Calculated properties

Ag2Ga2S3Se [R3m] was studied in BEEF-vdW, where its volume per atom equals 26.2 Å^3/atom. Within LDA, MgB2C2 [Pnnm] is found to have a volume per atom of 8.9 Å^3/atom.